Calculated properties

With rev-vdW-DF2, we obtain for an ordered monolayer of the phosphonic acid C18H39O3P (R-PO(OH)2 → RPO3H* + H*, R = octadecyl, H* on a surface anion) on bare monoclinic ZrO₂(001) substrate (3.73 molecules per nm², 1 per cell) (remark: includes a rearrangement of the surface) a number of gauche bonds in the tails of 0 per cell, a mean number of bonds to the surface of 3 per molecule and a mean bond length from the molecule's O to the surface's Zr of 2.32 Å.

Calculations on the elementary step HfF* → Hf* + F* on Hf/N-terminated HfN(100) with r2SCAN+rVV10//rev-vdW-DF2 (remark: this method puts whole depositions too far uphill) yield a reaction energy (each species adsorbed separately) of 0.53 eV.